DFT results

| compound | space group | method | N(E) within ~0.4 eV of EF [states/eV per atom] |
|---|---|---|---|
| rhombohedral Al8BaCa3 | R3m | mBEEF | 0.485 |
| monoclinic HfP4Sb4ScZr6 | Cm | HISS | 0.287 |